RPBE predicts that Os at an Co lattice site, (0001)⟨11-20⟩ edge dislocation, in cobalt in #194 (1/3⟨11-20⟩(0001) slip system, line direction ξ = ⟨1-100⟩, 1 defect per 8.7 Å of line length) (remark: the same calculation in r2SCAN missed its lab check in other metals) has a dislocation binding energy Eb (Eb > 0 means attraction) of 0.14 eV.
RPBE on PBEsol geometries gives substitutional Pt on the Cu site at the 1/2⟨110⟩ edge dislocation in copper in #225 (b = 1/2⟨110⟩, line direction ⟨112⟩, slip plane (111), defect spacing of 8.7 Å along the line) (remark: the same calculation in r2SCAN missed its lab check) a dislocation binding energy Eb (Eb > 0 means attraction) of 0.08 eV.
HSE06 on r2SCAN geometries predicts that B on In's site at the P core of the Lomer edge dislocation in InP in F-43m (Burgers vector 1/2⟨110⟩, line along ⟨110⟩, glide plane (001), core structure: 5/7 ring, one defect per 16.7 Å of line) (remark: the same calculation in r2SCAN missed its lab check in Si; the crystal between the cell's cores is strongly sheared) has a defect–dislocation binding energy at EF = EV + 0.44 eV, positive for attraction of 1.55 eV and a defect–dislocation binding energy at EF = EV + 0.91 eV, positive for attraction of 1.55 eV.
DFT-r2SCAN predicts that substitutional B on the Ga site at a perfect basal ⟨a⟩ screw dislocation in gallium nitride in #186 (Burgers vector 1/3⟨11-20⟩, line along ⟨11-20⟩, core structure: shuffle set, in the middle of a six-membered ring, one defect per 12.7 Å of line) (remark: this method missed its lab check in Si) has a defect–dislocation binding energy for q = 0, positive for attraction of 1.39 eV.